Within LAK, SrRh2B2N in I4/mmm (remark: doubtful: it includes the strain energy of another functional's geometry) is found to have an energy of formation of -0.8 eV/atom.

Within r2SCAN+rVV10, PtHf3S3Se5 in P3m1 is found to have an energy of formation of -1.4 eV/atom.

NiBaGe in Pnma was studied in SevenNet-0 (machine-learned potential), where its energy of formation equals -0.5 eV/atom.

Within r²SCAN, Mo2Nb3 in I4/mmm is found to have an energy of formation of -0.1 eV/atom.

Within AM05, In2AlGa2As5 in R3m is found to have an energy of formation of -0.3 eV/atom.

Al2AgMgSr in Imm2 was studied in HSE (remark: doubtful: it includes the strain energy of another functional's geometry), where its energy of formation equals -0.2 eV/atom.

Within LDA, ordered Cd0.25Hg0.75Se in I-42m (remark: doubtful: it includes the strain energy of another functional's geometry) is found to have an energy of formation of -0.2 eV/atom.

Cu4WHf in F-43m was studied in PET-OMat-S (machine-learned potential), where its energy of formation equals 0.1 eV/atom.